Task: estimate the r²SCAN+rVV10 result for CoCp2 adsorbed on amorphous InGaZnO4 with 6.9 OH per nm² (molecularly adsorbed at 0.86 per nm²) (remark: the gap nearly closes, so it's sensitive to the cell and method; one small patch, and a learned potential made the glass; the surface is metastable, as it has a lower form).
Answer: minimum nonbonded C(ads)···H(surf) distance 2.27 Å, largest change in cobalt-carbon bond length on adsorption -0.088 Å and largest C-C bond length change, adsorbed minus free molecule 0.035 Å